First-principles data

## an isolated pair of neutral S and Sr atoms, lowest electronic state found, spin-unrestricted
scalar-relativistic r²SCAN results
expectation value of the S² operator with the atoms 1.8 Å apart: 0.00
expectation value of the S² operator with the atoms 2 Å apart: 0.00
expectation value of the S² operator with the atoms 2.2 Å apart: 0.00

## gas-phase protolysis Ru(C2H5)Cp(CO)2 + HCOOH → Ru(HCOO)Cp(CO)2 + C2H6
transition-state theory with Eckart tunneling on PW6B95-D3(BJ)//ωB97X-D3(BJ) results
remark: the same calculation in ωB97M-V missed its lab check on rates; one step's saddle wasn't found in DFT
log10 of the high-pressure-limit rate constant (cm³ molecule⁻¹ s⁻¹) at 100 °C: -29.8
log10 of the high-pressure-limit rate constant (cm³ molecule⁻¹ s⁻¹) at 200 °C: -26.7
log10 of the high-pressure-limit rate constant (cm³ molecule⁻¹ s⁻¹) at 300 °C: -24.6
log10 of the high-pressure-limit rate constant (cm³ molecule⁻¹ s⁻¹) at 400 °C: -23.1

## a-InGaZnO₄, Zn atom (bonded to 5 O; to 4 O without the defect; 2.69 Å from the defect) at interstitial H (charge -1; as a hydroxyl; nearest metals Zn at 2.3 Å, Ga at 2.4 Å, Zn at 2.6 Å, Ga at 2.7 Å and Zn at 2.7 Å)
LAK on r²SCAN geometries results
remark: such values missed their lab check; a learned potential made the glass; the structure isn't a minimum in HSE06; it may ionize in a larger cell; metals trap two of the electrons, and in HSE06 such forms are almost never as stable as charge +1; includes a lasting rearrangement of the glass; the sign means little, as η is near 1
⁶⁷Zn quadrupolar coupling constant C_Q: -16.4 MHz

## aqueous cleavage of the Si-N bond of SiCl(OH)2-NHSiH3 (a cluster model of nitride with leftover Cl) by HF, 3 extra explicit H2O, [etchant] = 1 M, associative pathway
LC-ωPBE-D3(BJ)/SMD//B3LYP-D4 results
remark: this method missed its lab check; the change with temperature is unreliable; ωB97M-V's Si-N barriers are far below those from measured etch rates
log10 of the Eyring rate constant per bond (s⁻¹) at 80 °C and 1 M etchant: 4.8

## clean (110) surface of tungsten, F atom (bonded to 2 W of the surface) of reacted SiF4 (split into F3Si (on W) and F (on W)), adsorption density 0.88 nm⁻²
r²SCAN+rVV10 results
remark: other products may be lower
length of the shortest bond from fluorine to surface tungsten: 2.12 Å
longest adsorbate–surface F–W bond: 2.14 Å
perpendicular height above the outermost heavy atom of the adsorbate-free substrate: 1.7 Å

## +2 charged peroxide defect (self-trapped holes) in amorphous indium gallium zinc oxide (In:Ga:Zn = 4:2:3), charge +2, as a peroxide ion, with O bonded to In at 2.17 Å, In at 2.19 Å, Zn at 2.50 Å, and O bonded to Zn at 2.01 Å, In at 2.28 Å
r2SCAN results
remark: a learned potential made the glass; the holes would rather be in the valence band
internuclear separation of the bonded O–O pair: 1.478 Å
largest harmonic vibrational wavenumber with only the defect atoms free to move: 844 cm⁻¹
average Bader effective charge of the O in question: -0.69 e

## gas-phase dissociative ionization e⁻ + Se(NEtMe)(OH) → Se(OH)⁺ + NEtMe + 2 e⁻
PBE0-D3(BJ)//ωB97X-D3(BJ) results
remark: not checked against measurements
thermochemical reaction threshold ΔE(0 K): 11.26 eV

## bare Si(100), with buckled dimers (p(2×2)) versus methylated amorphous SiO2 (a model of SiOCH), with 2.8 Si-CH3 and 1.4 OH per nm², initial uptake of methylsilane with no inhibitor, 10 Pa precursor partial pressure
transition-state theory on rev-vdW-DF2//r²SCAN+rVV10 (no better than guessing on published processes) results
remark: this method missed its lab check on sticking probabilities; first steps on ideal surfaces, not a film's selectivity; one patch of a glass that a learned potential made; the limits are for a further step that takes 1 s or no time; the slab may have a lower form; this approach missed its lab check on selectivity; uptake on bare Si may be too low
log10(uptake rate on bare Si / uptake rate on SiOCH) at 600 °C (lower bound): 6.4
log10 uptake rate ratio (bare Si/SiOCH, 600 °C, upper bound): 8.0

## Pca2₁ HfO₂, stress-free, uniform polarization reversal with the polar and spacer layers swapping roles
r²SCAN+rVV10 results
remark: another path to the same state is lower
V/N_cation at the transition state: 35.16 Å^3
theoretical bandgap (at the transition state): 5.7 eV

## the gas-phase reaction SbH2Me → SbH2 + Me
CCSD(T)//PBE0-D3(BJ) results
BDE at 298 K: 236.5 kJ/mol

## rutile TiO2, (100) film at -2% biaxial strain, space group Pnnm, the ideal rutile cell's axes
PBEsol results
remark: the same calculation in r2SCAN+rVV10 missed its lab check; r2SCAN+rVV10 missed a lab check of how strain shifts anatase's soft mode; undoped rutile TiO2 comes out much too soft
soft TO mode frequency for E ∥ a: 101 cm⁻¹
wavenumber of the soft transverse optical phonon polarised along b: 132 cm⁻¹
ω_soft (E ∥ c): 128 cm⁻¹
relative weight of the soft mode in the phonon part of the permittivity (E ∥ a): 0.99
proportion of the ionic dielectric response along b arising from the soft phonon: 0.97
relative weight of the soft mode in the phonon part of the permittivity (E ∥ c): 1

## adlayer of IrCp on Si-terminated IrSi(011) (axes b < a < c), slab cell with a surface area of 1.57 nm²
rev-vdW-DF2 results
remark: not checked against measurements
mean formation energy per adsorbate at 0.6 per nm², against Ir(s), CH₄(g) and H₂(g): 4.76 eV
mean formation energy per adsorbate at 1.3 per nm², against Ir(s), CH₄(g) and H₂(g): 4.75 eV
mean formation energy per adsorbate at 1.9 per nm², against Ir(s), CH₄(g) and H₂(g): 4.73 eV
mean formation energy per adsorbate at 2.5 per nm², against Ir(s), CH₄(g) and H₂(g): 4.70 eV
mean formation energy per adsorbate at 3.2 per nm², against Ir(s), CH₄(g) and H₂(g): 5.05 eV
mean formation energy per adsorbate at 3.8 per nm², against Ir(s), CH₄(g) and H₂(g): 5.41 eV

## amorphous indium zinc oxide with an atomic In:Zn ratio of 1:5, Zn atom (with a share of the trapped electrons; neighbours O at 1.92 and 2.03 Å; H at 2.01 Å; nearest metal Zn at 2.44 Å; 2.01 Å from the defect) at an O vacancy holding one H (charge -1; as H on metal; the missing O was bonded to 4 Zn; nearest metals Zn at 1.8 Å, Zn at 1.9 Å, Zn at 2.1 Å, Zn at 2.7 Å and Zn at 3.1 Å)
LAK on r²SCAN geometries results
remark: such values missed their lab check; a learned potential made the glass; it may ionize in a larger cell; metals trap two of the electrons, and in HSE06 such forms are almost never as stable as charge +1
⁶⁷Zn quadrupolar coupling constant C_Q: 27.1 MHz
electric field gradient asymmetry parameter: 0.74

## amorphous In-Ga-Zn oxide (In:Ga:Zn = 1:2:1), Ga atom (neighbours O at 1.83, 1.85 and 1.89 Å; H at 1.60 Å; nearest metal Ga at 3.17 Å; 1.6 Å from the defect) at an O vacancy holding one H (charge 0; as H on metal; the missing O was bonded to 1 In, 2 Ga and 1 Zn; nearest metals Ga at 1.7 Å, In at 1.8 Å, Ga at 2.1 Å, Zn at 2.6 Å and Zn at 3.6 Å)
r2SCAN results
remark: not checked against measurements; a learned potential made the glass; this method's Ga and In couplings were 30 to 70% too small in two measured radicals; the isotropic part lacks core polarization; this form is never the stable one in HSE06
A_iso(⁶⁹Ga): 483 MHz
⁶⁹Ga principal HFCC (smallest in magnitude): 457 MHz
⁶⁹Ga hyperfine tensor eigenvalue of second-largest magnitude: 458 MHz
largest-magnitude principal component of the gallium-69 hyperfine interaction: 534 MHz

## reaction MoO(PhMe)* → MoO* + PhMe* on Mo(110)
rev-vdW-DF2 results
remark: this method missed its lab check; the saddle has no imaginary mode on a rigid slab
forward activation barrier from the adsorbed reactant: 0.89 eV

## cubic TiN (Fm3̄m), (110) cleavage, cleavage across an interplanar gap of 1.50 Å, exposing Ti and N atoms on each side
r2SCAN results
remark: r2SCAN probably overstates the clean faces' magnetism
cohesive stress at a rigid separation of 1.05 Å: 34.4 GPa
cohesive stress at a rigid separation of 1.4 Å: 22.9 GPa
cohesive stress at a rigid separation of 1.9 Å: 10.5 GPa
cohesive stress at a rigid separation of 2.6 Å: 4.15 GPa
cohesive stress at a rigid separation of 3.6 Å: 1.25 GPa

## aluminum replacing zirconium paired with a vacancy of oxygen at the 180-degree domain wall on (010) in polar orthorhombic (Pca21) ZrO₂, wall: locally Pbca with tetragonal pattern reversed and polar layers in register, charge: +1, defect positions: (0, 0, 0) and (0.25, -0.25, -0.25) in nonpolar parent cell, site: O (CN 3), wall area per complex: 54 Å²
HSE06 on r²SCAN+rVV10 geometries results
remark: not checked against measurements; the defect partly reverses its neighbours; uncorrected for its images' field, which can attract the wall
trapping energy of the defect at the domain wall, positive if attractive: -0.005 eV
magnitude of the defect energy difference between the two domains: 0.459 eV

## perfect crystal of fcc Cu, pulled normal to (310) at 0 K with the lateral lattice held and no shear, in its smallest cell, which allows no slip
RPBE results
remark: not checked against measurements
maximum normal stress in a first-principles tensile test: 18.2 GPa

## the gas-phase reaction SiMe3(NMe2) + HF → SiMe2F(NMe2) + CH4
ωB97M-V//PBE0-D3(BJ) results
remark: not checked against measurements; the barrier from the reactants' complex may be much higher
apparent enthalpy barrier of the single step at 298 K, relative to infinitely separated reactants: 121.5 kJ/mol
GTS − ΣG(separated reactants) at 298 K and 1 bar, one step: 170 kJ/mol
GTS − ΣG(separated reactants) at 500 K and 1 bar, one step: 203 kJ/mol
GTS − ΣG(separated reactants) at 700 K and 1 bar, one step: 236 kJ/mol

## bixbyite In2O3 (Ia-3), Ni on In's site, on the In site with 6 O neighbours at a mean 2.18 Å, net spin 0 μB at charge +1 and 1 μB at charge 0
HISS results
mass-weighted displacement ΔQ between charge states +1 and 0: 2.45 amu^½ Å
maximum atomic displacement between charge states +1 and 0: 0.29 Å

## SiH3(NEt2) adsorbed on α-cristobalite SiO2(101) with 4.9 single silanols per nm², non-dissociative adsorption, θ = 0.61 nm⁻²
r²SCAN+rVV10 results
total Bader charge summed over the adsorbate atoms, net of nuclear charge: 0.09 e
E_vac(after adsorption) − E_vac(before adsorption): -0.38 eV

## non-crystalline In–Ga–Zn oxide with [In]:[Ga]:[Zn] = 3:1:2, O atom (bonded to 1 In, 1 Ga and 2 Zn; 3.29 Å from the defect) at an O vacancy holding one H (charge -1; as H on metal; the missing O was bonded to 2 In and 2 Zn; nearest metals In at 1.3 Å, In at 1.7 Å, In at 2.8 Å, Zn at 3.8 Å and Ga at 3.8 Å)
LAK on r²SCAN geometries results
remark: such values missed their lab check; a learned potential made the glass; metals trap two of the electrons, and in HSE06 such forms are almost never as stable as charge +1
oxygen-17 quadrupolar coupling C_Q: 2.50 MHz

## cubic CoSi (P2₁3), freestanding 0.43-nm-diameter nanowire oriented along the [100] direction, Co₃Si₃ per period, 6 atoms in total
PBEsol on rescaled r²SCAN geometries results
remark: this method missed its lab check on elements' work functions; partly reconstructed from the ideal cut
Φ: 4.69 eV

## regular Ga-O bond near the a-Al₂O₃/a-In₃GaZn₂O₈ interface, 0.4 Å into the amorphous Al2O3 from interface 1, total charge 0, reaction: Ga-O + NH3 → Ga-NH2 + H-O
HISS results
remark: one path at one site in one model; the products have a lower arrangement; not checked against measurements
reaction energy: 1.60 eV